DFT results

Task: estimate the TASK result for rhombohedral CsBrCl2 (cesium dichlorobromide) in No. 166.
Answer: hole mass (harmonic mean over directions) 2.286 m_e

Task: estimate the LAK result for BaSn2O3 in Imma.
Answer: hole mass (harmonic mean over directions) 0.397 m_e

Q: What does AM05 give for rhombohedral CuNO3 (copper(I) nitrate) in No. 167?
A: The hole mass (harmonic mean over directions) is 3.452 m_e.

Q: What does optB88-vdW give for monoclinic Rb2AuAgSe2 in No. 12?
A: The hole mass (harmonic mean over directions) is 1.054 m_e.

Task: estimate the r2SCAN+rVV10 result for monoclinic Cs4AuCuAs2 in No. 12.
Answer: hole mass (harmonic mean over directions) 0.992 m_e

Task: estimate the DFT (PBEsol) result for trigonal SrSc2HfO6 in No. 164 (remark: doubtful).
Answer: hole mass (harmonic mean over directions) 1.879 m_e

Task: estimate the DFT (r2SCAN) result for monoclinic HgZnCdSe3 in No. 9.
Answer: hole mass (harmonic mean over directions) 0.176 m_e, highest zone-centre vibration of the computed cell 207.2 cm⁻¹ and energy of mixing from HgZn2Se3 and HgCd2Se3 in the Cc structure 1.971 meV/atom

Q: What does AK13 give for trigonal Be3HgZn2Te6 in No. 156?
A: The hole mass (harmonic mean over directions) is 0.530 m_e.